First-principles data

RhPdCuSb in F-43m was studied in r²SCAN (remark: elastically unstable), where its C11 equals 168 GPa, its C12 equals 175 GPa and its C44 equals 75.7 GPa.
W was studied in r²SCAN, where its C11 equals 557 GPa, its C12 equals 204 GPa and its C44 equals 153 GPa. Measurements on it find a C11 of 533 GPa (bcc), a C12 of 203 GPa (cubic, single crystal, 298 K) and a C44 of 152.7 GPa (single crystal, 293 K, ultrasonic).
Within r²SCAN, monoclinic Sr2Ir2Si in C2/c is found to have a C46 of 3.7 GPa.
triclinic C13H7Cl3O3 in P-1 was studied in r2SCAN+rVV10, where its C11 equals 23.4 GPa, its C12 equals 8.7 GPa, its C13 equals 7.1 GPa, its C22 equals 17.1 GPa, its C23 equals 12.3 GPa and its C33 equals 33.8 GPa.
tetragonal HfGaAl2 in I4/mmm was studied in r²SCAN, where its C11 equals 204 GPa, its C12 equals 109 GPa, its C13 equals 47.1 GPa, its C33 equals 229 GPa, its C44 equals 95.1 GPa and its C66 equals 141 GPa.
monoclinic Ca2BiScO6 in P2_1/c was studied in r²SCAN, where its C46 equals -0.2 GPa.
Within r2SCAN+rVV10, monoclinic Sr2LaAgTe4 in P2/m is found to have a C11 of 62.4 GPa, a C12 of 26.9 GPa, a C13 of 34.3 GPa, a C22 of 71.4 GPa, a C23 of 30.8 GPa and a C33 of 63.4 GPa.
Within r2SCAN+rVV10, C24H32CuN4O6 in P-1 is found to have a C24 of -14.8 GPa, a C25 of -4.3 GPa, a C26 of 4.1 GPa, a C34 of -2.2 GPa, a C35 of -0.7 GPa and a C36 of 0.9 GPa.